Computed values

compound & symmetry & case & method & remark & calculated bandgap [eV] & lab value \\
\hline
Al1 Ca1 Ga2 Mg1 & - & film, in (100) orientation,, about 11 Å thick, with Sn for the outermost Al & HSE06 & - & 0.0 & - \\
Sc4P3S & Cmmm & - & HSE06 & - & 0.0 & - \\
orthorhombic chromium(III) oxide & Immm & (010) slab, 5.8 Å film & PBEsol+SOC & not the ground state & 0.0 & bulk Cr2O3 (R-3c): band gap 3.3 eV (mostly optical) \\
Fe4Co3 & R-3m & - & HSEsol & - & 0.0 & - \\
orthorhombic Ge2 Hf3 Ni1 & Pnma & (100) slab, 15.9 Å film & HSE06 & - & 0.0 & - \\
tetragonal Mg1 Ni1 Ti1 & P4/nmm & (100) slab, 7.5 Å film & r2SCAN & - & 0.0 & - \\
monoclinic Co2 Mn5 & C2/c & - & r2SCAN & - & 0.0 & - \\
rhombohedral Ba1 Ge1 Ni2 & R-3m & (11-20) slab, 4.1 Å film & PBEsol & - & 0.0 & - \\
HfMoO4 & I41/amd & (110) surface, 5.3 Å film & N12 & - & 0.5 & - \\
orthorhombic Hf1 Ir2 Sc1 & Immm & - & SG4 & - & 0.0 & - \\
monoclinic Al2 Ga2 Mn3 O12 Y1 & C2/m & - & DD-RSH-CAM & not the ground state & 5.9 & - \\
monoclinic In1 Sn1 Sr2 & P2_1/m & (100) slab, 12.5 Å film & HSE06 & - & 0.0 & - \\
orthorhombic Pd2 Si2 Zr1 & Cmc2_1 & - & HSE12s & - & 0.0 & - \\
monoclinic Ag3 F8 Zn2 & C2/m & (110) slab, 11.1 Å film & r2SCAN & doubtful: the gap is so narrow that the bands may be crossed or inverted & 0.0 & - \\
orthorhombic Ba1 O3 Sr2 & Immm & (100) slab, 7.4 Å film & HSE06 & - & 2.7 & - \\
hexagonal N3 Ru1 Ta2 & P-62m & (10-10) slab, 13.3 Å film & HSE06 & - & 0.0 & - \\
triclinic Cl2 Pt1 Te1 & P-1 & - & rVV10 & - & 1.0 & - \\
tetragonal In1 La1 O1 & P4/nmm & (100) slab, 10.1 Å film & HSE06 & - & 0.0 & - \\
hexagonal lead(II) selenide & P6_3/mmc & (10-10) slab, 7.3 Å film & HSE12+SOC & - & 1.1 & bulk PbSe (phase not stated): band gap 0.26 eV (direct, at L point) \\
tetragonal Cu5 Ni1 Pt1 W1 & I4mm & - & r2SCAN & - & 0.0 & - \\
tetragonal Br2 Cl2 Mg1 Rb2 & I4/mmm & (001) slab, 8.4 Å film & SCAN & - & 5.3 & - \\
monoclinic Cu2 F6 La1 & C2/m & (110) slab, 3.7 Å film & HSE06 & - & 0.6 & - \\
monoclinic Au9 Sn1 & C2/m & (100) slab, 14.0 Å film & HSE06 & - & 0.0 & - \\
Al1 Au1 Ni1 Zr1 & - & film, in (10-10) orientation,, about 11 Å thick, with Zn for the outermost Au & HSE06 & - & 0.0 & - \\